DFT results

At the GGA-PBEsol level, a perovskite superlattice with BaTiO₃ and BaSnO₃ layered parallel to the (111) plane (1 and 1 cation planes in turn, stress-free) (remark: not checked against measurements) shows an energy measured from the phase-separated perovskites 0.5 BaTiO₃ + 0.5 BaSnO₃ of -34.4 meV per formula unit.